DFT results

B/P co-doped amorphous silica (3 B and 2 P per 14 Si, Si28B6P4O75 supercell), reaction P-O + H2S → P-SH + H-O of one molecule with one P-O bond, at one 1.58 Å bond picked for a low transition state, with the attacked P bonded to 4 O, and the leaving O to 1 P and 1 Si at an angle of 131° to the bond, at the transition state
functional: r2SCAN+rVV10
remark: the glass is a bond-switching model; other bonds change too; the highest of 2 saddles; a higher saddle may lie on the way
Bader effective charge of the P being attacked: 3.33 e
partial charge (Bader) on the leaving O: -1.52 e
Bader charge q of the S from the incoming molecule: -0.36 e
Bader charge on the transferred H atom: 0.69 e